LAK run on InScCu2O2Te2 (space group P4mm), at 15 GPa finished: density of states within about 0.2 eV of the Fermi level = 0.190 states/eV per atom